First-principles data

[TASK] near-interface O interstitial in the o-Hf₀.₅Zr₀.₅O₂(100)/a-SiO₂ stack, distance to interface 1 = 4.8 Å, in a-SiO₂, CN(Si) = 2 at q = 0, CN(Si) = 2 at q = -2 (remark: one site in one model; a metastable level in HSE06; the defect moves or rebonds away from this site; its depth differs with its charge; the same calculation in HSE06 missed its lab check): ε(0/-1) − E_VBM (orthorhombic Hf₀.₅Zr₀.₅O₂) = 2.13 eV, ε(-1/-2) − E_VBM (orthorhombic Hf₀.₅Zr₀.₅O₂) = 2.40 eV
[DD-r²SCAN] θ-Al2O3 (space group C2/m), N on O's site, on the O site with 4 Al neighbours at a mean 1.93 Å, net spin 1 μB at charge 0 and 0 μB at charge -1, in a metastable form at charge 0: configuration coordinate displacement ΔQ for the 0/-1 transition = 1.89 amu^½ Å, max. atomic displacement, 0/-1 = 0.20 angstrom
[DD-r²SCAN] rutile TiO₂ (space group #136), zinc atom occupying a titanium lattice site, net magnetization 0 μB (q = 0), 1 μB (q = -1), metastable geometry for q = -1 (remark: one charge is never the lowest (negative U); depends on the cell's size): configuration coordinate displacement ΔQ for the 0/-1 transition = 1.22 amu^½ Å, max. atomic displacement, 0/-1 = 0.09 angstrom
[PBEsol ΔSCF on r²SCAN+rVV10 geometries] bare GaN(10-10), Cl atom (bonded to Ta, and to Ga of the surface; one of 4 alike) of intact adsorbed TaCl5, coverage 1.01 per nm² (remark: not checked against measurements; partly dissociated, with a bond stretched by over 18%): ΔBE Cl 2p3/2 vs. gaseous TaCl₅ reference averaged over 5 Cl atoms bonded to Ta = -1.86 eV
[ωB97X-D3(BJ)] the gas-phase ligand exchange Ir(Me-amd)(CO)2 + AlCl3 → IrCl(CO)2 + Al(Me-amd)Cl2, Me-amd: N,N'-dimethylacetamidinate: Ir-Cl distance (new bond, first product) = 2.23 angstrom, Ir–Cl Mayer bond order in the first product (new bond) = 0.98, partial atomic charge (Hirshfeld) on Ir in product 1 = 0.11 e, r_Al–N (new bond in product 2) = 1.90 angstrom, Mayer bond order (MBO) of the newly formed Al–N bond in the second product = 1.46, Hirshfeld charge of the aluminum atom in the second product = 0.46 e
[r²SCAN+rVV10] hexagonal MoS₂ (space group #194), 2H, (0001)[1-100] shear, all other stress components relaxed: relative volume change at 5.7% shear strain = 0.6 %, relative volume change at 6.1% shear strain = 0.7 %, relative volume change at 7% shear strain = 0.8 %
[hybrid DFT (HSE06)] cubic C (space group #227), niobium on a lattice site, charge -1, spin 1, about Td symmetry, nucleus: C with 4 C at 1.52 to 1.55 Å, 3.94 Å from the atom with the most spin, mean of 12 alike: isotropic ¹³C hyperfine coupling constant = 1.37 MHz, b(¹³C) (where A∥ = a + 2b) = 0.43 MHz, site spin magnetisation (Voronoi-cell integration) = 0.004 electrons, l = 1 component of the spin population in the atom's PAW sphere = 0.002 electrons
[r²SCAN with a full core hole] amorphous In-Ga-Zn oxide (In:Ga:Zn = 1:4:1), O atom (neighbours Ga at 1.81 Å (which has 4 O), Ga at 1.86 Å (5 O), In at 2.38 Å (6 O)), defect-free, quenched sample 8, 1 eV broadening, energy scale calibrated to ZnO's measured peak (remark: such values missed their lab check; a learned potential made the glass): O K-edge XANES onset energy at σ = 0.25 Mb = 532.29 eV, intensity-weighted mean energy of the O K-edge absorption (528–548 eV) = 538.52 eV, O K-edge absorption peak energy (single peak) = 533.8 eV
[DFT (r2SCAN)] interstitial F at the coincidence interface of Al3Sc(111) with Si-terminated 3C-SiC(111), area per solute 1.16 nm², supercell with 4:13 surface cells, rotation angle 13.9°, in-plane strains in SiC of 4.1% and 4.1% (remark: not checked against measurements; an idealized interface, with no sites tried inside the SiC; the conductor would break within itself first; includes a transfer of charge that parted faces wouldn't have): E_FS^seg, bulk Al₃Sc interstitial site to SiC fracture surface (negative if bound) = -3.63 eV
[HSE06 (partly with r²SCAN force constants) + T-matrix and Boltzmann transport] 4H-SiC, platinum interstitial defect, direction-averaged, 4H stacking, uncharged defect (remark: the same calculation in r2SCAN missed its lab check; rough, as it's largely extrapolated to long waves; from a small supercell, whose images affect the defect strongly): phononic thermal conductivity at room temperature with 1 × 10²¹ defects per cubic centimetre = 26.4 W/(m K)
[r²SCAN ΔSCF on r²SCAN+rVV10 geometries] hydroxylated monoclinic HfO2(-111), with 2.3 terminal OH and 2.3 bridging OH per nm², C atom (in C5H12CuSi; bonded to H, C, Si and Cu) of the adsorbed product of the step O-H* + Cu(hfac)(vtms) → O-Cu(vtms)* + Hhfac (vtms = vinyltrimethylsilane), coverage 0.76 per nm² (remark: its lab check passed, but had no case like this; the product may have lower forms; less sure, as electrons probably drifted into a level that the hole pulls down): C 1s core-level binding energy (CLBE, from the surface's pre-adsorption vacuum level, aligned to one measured peak) = 289.33 eV
[LAK on r²SCAN geometries] amorphous indium gallium zinc oxide with an atomic ratio of In:Ga:Zn = 10:1:1, O atom (bonded to 4 In; 2.46 Å from the defect) at an O vacancy holding one H (charge +1; as H on metal; the missing O was bonded to 3 In and 1 Zn; nearest metals In at 2.2 Å, In at 2.3 Å, Zn at 2.7 Å, In at 2.7 Å and Zn at 3.6 Å) (remark: such values missed their lab check; a learned potential made the glass; the sign means little, as η is near 1): nuclear quadrupole coupling constant C_Q of ¹⁷O = -2.69 MHz
[DFT (LDA)] polar Pca2₁ HfO₂ with cation-site fractions of 6.25% Ca and 12.5% Nb, zero stress, one Hf₂₆Nb₄Ca₂O₆₄ special quasirandom structure (SQS) (remark: not checked against measurements): cell length a = 5.179 angstrom, lattice constant b = 4.973 angstrom, c = 5.016 angstrom
[DFT-PBEsol] clean Mo(110), band of the symmetric Mo-C stretch of CH3 bonded to three Mo (one mode per cell) at the reacting site after the step AlMe2(OiPr) → AlMe(OiPr)* + Me*, simulation cell of 1.1 nm² (remark: not checked against measurements; the product may have lower forms): IR band intensity per simulation cell (electric field along the surface normal) = 0.1 km/mol
[LAK on r²SCAN geometries] amorphous In-Zn-O with In:Zn = 1:5, O atom (bonded to 4 Zn; 3.33 Å from the defect) at an O vacancy (charge +2; the missing O was bonded to 4 Zn; nearest metals Zn at 2.0 Å, Zn at 2.1 Å, Zn at 2.3 Å, Zn at 2.5 Å and Zn at 3.3 Å) (remark: such values missed their lab check; a learned potential made the glass; includes a lasting rearrangement of the glass; the sign means little, as η is near 1): nuclear quadrupole coupling constant C_Q of ¹⁷O = 2.87 MHz
[RPBE//rev-vdW-DF2] the reaction SiH2SiH2* → 2 SiH2* on Ni-terminated δ-Ni2Si(100) (axes b < a < c) precovered with 13.4 Si per nm², 1.05 nm² cell (remark: not checked against measurements; the surface itself rearranges): Δ_rE for separately adsorbed species = -0.01 eV